Relaxed structures from a DFT study of the reaction O-Sb(OEt)2* + H → O-Sb(OEt)(OCHMe)* + H2 (hydrogen abstraction by a radical; following O-H* + Sb(OEt)3 → O-Sb(OEt)2* + EtOH; the grafted Sb is bonded to one O of the surface) on α-cristobalite SiO2(101) with 4.9 single silanols per nm²

They can include metastable forms and reference structures, such as a clean host or a free molecule. Learned potentials proposed many of the starting structures, and made any amorphous part.

A slab (C4H24O66SbSi32, net moment 1 μB), relaxed in r2SCAN+rVV10 with the first 40 atoms held:
127
Lattice="12.8567 0 0 -2.0524 12.6918 0 0 0 25" pbc="T T F"
H 7.08 2.814 6
H 3.353 5.987 6
H -0.375 9.16 6
H 8.755 12.333 6
H 1.73 0.184 6.474
H 10.859 3.357 6.474
H 7.132 6.53 6.474
H 3.405 9.703 6.474
O 5.86 1.102 7.332
O 2.133 4.275 7.332
O 11.262 7.448 7.332
O 7.535 10.621 7.332
Si 6.589 2.542 7.355
Si 2.862 5.715 7.355
Si -0.866 8.888 7.355
Si 8.264 12.061 7.355
Si 2.254 0.294 7.843
O 9.266 0.518 7.774
Si 11.383 3.467 7.843
O 5.539 3.691 7.774
Si 7.656 6.64 7.843
O 1.812 6.864 7.774
Si 3.929 9.813 7.843
O 10.942 10.037 7.774
O 0 2.816 7.898
O 9.129 5.989 7.898
O 5.402 9.162 7.898
O 1.675 12.335 7.898
Si 5.232 0.017 8.345
O 2.383 1.84 8.29
Si 1.505 3.19 8.345
O 11.512 5.013 8.29
Si 10.634 6.363 8.345
O 7.785 8.186 8.29
Si 6.907 9.536 8.345
O 4.058 11.358 8.29
O 7.806 2.577 8.414
O 4.078 5.75 8.414
O 0.351 8.923 8.414
O 9.48 12.096 8.414
Si 9.107 1.719 8.854
O 10.407 2.677 8.864
Si 5.378 4.892 8.855
O 6.68 5.848 8.864
Si 1.651 8.065 8.853
O 2.954 9.02 8.864
Si 10.776 11.238 8.85
O -0.775 12.189 8.865
O 5.238 0.657 9.83
O 1.519 3.839 9.817
O 10.656 7.001 9.826
O 6.943 10.174 9.824
O 10.542 10.665 10.341
O 8.936 1.145 10.356
O 5.195 4.328 10.359
O 1.462 7.494 10.353
O 0.092 2.153 11.241
O 9.197 5.336 11.242
O 5.48 8.506 11.229
O 1.744 11.682 11.23
Si 4.581 0.409 11.285
Si 0.857 3.582 11.259
Si 9.985 6.752 11.265
Si 6.268 9.921 11.259
O -0.177 4.779 11.594
O 8.965 7.958 11.602
O 5.25 11.128 11.588
O 3.579 1.618 11.657
Si 9.408 1.354 11.893
Si 5.66 4.531 11.899
Si 1.928 7.696 11.891
Si 11.055 10.852 11.865
O -0.334 10.209 12.026
O 3.406 7.1 12.14
O 10.881 0.755 12.16
O 7.133 3.923 12.153
O 9.509 2.92 12.273
O 5.781 6.098 12.282
O 2.037 9.258 12.29
Si 1.192 10.636 12.344
O -1.665 12.412 12.259
O 5.762 0.405 12.395
Si 12.437 1.114 12.385
O 2.022 3.626 12.371
Si 8.681 4.299 12.384
O 11.142 6.771 12.396
Si 4.952 7.478 12.373
O 7.42 9.942 12.397
Si -0.394 5.902 12.743
Si 5.036 12.248 12.738
O 8.35 0.564 12.83
Si 3.328 2.76 12.789
O 4.611 3.752 12.847
O 0.881 6.895 12.831
Si 8.743 9.08 12.75
O 10.017 10.073 12.837
O -0.17 1.791 13.846
O 8.914 4.986 13.846
O 5.177 8.19 13.829
O 1.354 11.349 13.771
H 0.748 1.801 14.16
O 2.92 2.134 14.215
H 9.823 4.947 14.175
O -0.743 5.184 14.163
H 6.079 8.129 14.175
O 8.397 8.358 14.17
H 5.087 10.58 14.214
O 4.783 11.495 14.169
H -0.339 4.328 14.341
H 8.765 7.481 14.321
H 6.44 1.979 14.628
H 3.509 1.501 14.698
H -0.573 12.434 14.906
O 4.453 0.44 15.55
H 5.309 2.989 15.536
C 6.078 2.221 15.629
Sb 2.1 11.176 15.56
C -0.726 11.952 15.866
H 10.492 10.577 15.998
H 10.045 12.288 15.954
H 6.909 2.636 16.202
C 5.536 0.992 16.322
C 10.782 11.582 16.34
H 6.329 0.244 16.432
O 0.313 11.241 16.38
H 5.164 1.244 17.321
H 10.73 11.577 17.432
